DFT results

crystal & case & functional & remark & result \\
\hline
sapphire (Al$_{2}$O$_{3}$) & interstitial oxygen (O$_{i}$), charge -2, atom: Al with 7 O at 1.82 to 2.36 Å, 1.9 Å from the defect & PBEsol ΔSCF on r2SCAN geometries & such values missed their lab check, which had only other elements & change in aluminum 2p binding energy from its perfect-crystal value -0.59 eV \\
Al$_{2}$O$_{3}$/Al$_{0.25}$Ga$_{0.75}$N(0001) stack & Al atom (bonded to 5 O at 1.83 to 1.91 Å; 4.2 Å into the amorphous Al2O3 from the interface at the Ga face (0001) of Al0.25Ga0.75N) in a stack & PBEsol ΔSCF on HSE06 geometries & atoms' shifts narrowly missed their lab check; one small model of the interface; the glass has partly ordered; the frozen core made Al's shifts 12% off in test molecules; includes this model's interface dipole & ΔE$_{B}$(Al 2p) referenced to the average line position inside the Al$_{0.25}$Ga$_{0.75}$N 0.95 eV; initial-state (IS) term of the Al 2p core-level shift (CLS) with the mean line inside the Al$_{0.25}$Ga$_{0.75}$N set to zero 0.26 eV; final-state (relaxation) component of the Al 2p chemical shift referenced to the mean peak position inside the Al$_{0.25}$Ga$_{0.75}$N 0.69 eV \\